According to r²SCAN, PtBe5 (space group F-43m) has a density of 7.53 g/cm³, an energy above competing phases of -144 meV/atom and a cohesive energy of 4.60 eV/atom.